DFT results

Within PBE, monoclinic YInO3 (Pm, No. 6) (remark: doubtful: it includes the strain energy of another functional's geometry) is found to have a ΔE_mix vs. P21/m Y2O3 and P21/m In2O3 of 17.84 meV/atom.
bcc V(311) surface (slab thickness = 4.1 Å) was studied in PBEsol, where its E_vac − E_F equals 3.3 eV. Measurements on V (Im-3m) find a work function of 4.44 eV (contact potential).